Simulation summary

| Formula | Space group | Functional | ΔHf [eV atom⁻¹] |
|---|---|---|---|
| Au4Zn8Ga | Pmm2 | r2SCAN | -0.09 |